DFT results

r2SCAN+rVV10 on rescaled rev-vdW-DF2 geometries predicts that substitutional B at a site 3.1 Å below the W(100) surface (B moves off-site on relaxation) (remark: the same calculation in rev-vdW-DF2 missed its lab check on pure metals) has an energy change on replacing one tungsten atom with boron drawn from gaseous BH₃ less 3/2 H₂, the removed atom going to solid tungsten of 1.57 eV and a segregation energy relative to the equivalent site 4.6 Å below the surface (negative if this site is favored) of -0.66 eV.
RPBE on rescaled rev-vdW-DF2 geometries gives iodine replacing one silicon atom in the topmost atomic plane of the cobalt/silicon-terminated (110) surface of CoSi₂ (I moves off-site on relaxation) (remark: the same calculation in rev-vdW-DF2 missed its lab check on pure metals) a substitution energy ΔE_sub (I source: HI gas minus 0.5 H₂, Si sink: solid Si) of 0.04 eV and a segregation energy relative to the equivalent site 3.8 Å below the surface (negative if this site is favored) of -3.99 eV.
rev-vdW-DF2 predicts that Ti in place of one Ta atom 4.2 Å below the Si-terminated TaSi2(10-12) surface (remark: this method missed its lab check on pure metals) has a ΔE_sub (Ti from Ti(s), Ta to Ta(s)) of -0.24 eV.
RPBE on rescaled rev-vdW-DF2 geometries gives substitutional P at a site 1.4 Å below the Mo(100) surface (remark: the same calculation in rev-vdW-DF2 missed its lab check on pure metals) an energy change on replacing one molybdenum atom with phosphorus drawn from gaseous PH₃ less 3/2 H₂, the removed atom going to solid molybdenum of 0.06 eV and a segregation energy relative to the equivalent site 4.6 Å below the surface (negative if this site is favored) of -0.60 eV.
r2SCAN+rVV10 on rescaled rev-vdW-DF2 geometries gives substitutional O at a site 2.2 Å below the Ir(111) surface (O moves off-site on relaxation) (remark: the same calculation in rev-vdW-DF2 missed its lab check on pure metals) a reaction energy for substituting O for Ir, consuming H₂O(g) and releasing H₂(g) and Ir(s) of 3.72 eV and a segregation energy relative to the equivalent site 4.4 Å below the surface (negative if this site is favored) of -0.51 eV.
RPBE on rescaled rev-vdW-DF2 geometries predicts that substitutional B at a site 4.0 Å below the Rh(110) surface (B moves off-site on relaxation) (remark: the same calculation in rev-vdW-DF2 missed its lab check on pure metals) has an energy change on replacing one rhodium atom with boron drawn from gaseous BH₃ less 3/2 H₂, the removed atom going to solid rhodium of 0.02 eV and a segregation energy relative to the equivalent site 5.2 Å below the surface (negative if this site is favored) of 0.00 eV.
BEEF-vdW on rescaled rev-vdW-DF2 geometries predicts that substitutional Si at a site 3.7 Å below the Cu(110) surface (remark: the same calculation in rev-vdW-DF2 missed its lab check on pure metals) has a ΔE_sub (Si from Si(s), Cu to Cu(s)) of -0.14 eV.
PBEsol on r2SCAN geometries predicts that silver in place of an titanium atom in amorphous Ti₄₂C₁₇N₄₁ (site-averaged) (remark: not checked against measurements; a learned potential made the glass) has an E_sub (vs. bulk Ag and bulk Ti) of 4.91 eV.
RPBE on r2SCAN geometries predicts that iridium in place of an tungsten atom in amorphous W₄N (site-averaged) (remark: not checked against measurements; a learned potential made the glass) has an E_sub (vs. bulk Ir and bulk W) of -0.37 eV.
BEEF-vdW on rescaled rev-vdW-DF2 geometries predicts that As in place of one N atom 0.8 Å below the N-terminated ε-TaN(10-11) surface (As relaxes off the site) (remark: the same calculation in rev-vdW-DF2 missed its lab check on pure metals) has a substitution energy (As taken from gaseous AsH3 minus 3/2 H2, N returned to gaseous NH3 minus 3/2 H2) of -0.12 eV and a segregation energy relative to the equivalent site 4.8 Å below the surface (negative if this site is favored) of -4.58 eV.
BEEF-vdW on rescaled rev-vdW-DF2 geometries gives substitutional Ge at a top-layer Al site of the Al-terminated γ-TiAl(110) surface (Miller indices in the 4-atom cell setting) (remark: the same calculation in rev-vdW-DF2 missed its lab check on pure metals) a ΔE_sub (Ge from Ge(s), Al to Al(s)) of -0.58 eV and a segregation energy relative to the equivalent site 5.5 Å below the surface (negative if this site is favored) of -0.44 eV.
RPBE on rescaled rev-vdW-DF2 geometries predicts that the Pt_Co defect 4.1 Å beneath the Al/Co-terminated (110) surface of CoAl (remark: the same calculation in rev-vdW-DF2 missed its lab check on pure metals) has a substitution energy ΔE_sub (Pt source: solid Pt, Co sink: bulk ferromagnetic Co) of -0.62 eV.
rev-vdW-DF2 gives substitutional W on one Si site 1.9 Å below the Si-terminated PtSi(011) surface (lattice parameters b < a < c) (remark: this method missed its lab check on pure metals) a ΔE_sub (W from W(s), Si to Si(s)) of 3.10 eV and a segregation energy relative to the equivalent site 5.1 Å below the surface (negative if this site is favored) of -0.47 eV.
RPBE on r2SCAN geometries predicts that ruthenium in place of an molybdenum atom in amorphous Mo₂C (site-averaged) (remark: not checked against measurements; a learned potential made the glass) has an E_sub (vs. bulk Ru and bulk Mo) of 0.24 eV.
BEEF-vdW on rescaled rev-vdW-DF2 geometries gives W in place of one Si atom 4.2 Å below the Ru/Si-terminated CsCl-type RuSi(110) surface (remark: the same calculation in rev-vdW-DF2 missed its lab check on pure metals) a ΔE_sub (W from W(s), Si to Si(s)) of 2.14 eV.
rev-vdW-DF2 gives arsenic replacing one aluminum atom in the outermost layer of the (110) surface of IrAl terminated by aluminum and iridium (remark: this method missed its lab check on pure metals) an energy change on replacing one aluminum atom with arsenic drawn from gaseous AsH₃ less 3/2 H₂, the removed atom going to solid aluminum of 0.02 eV and a segregation energy relative to the equivalent site 4.4 Å below the surface (negative if this site is favored) of -2.59 eV.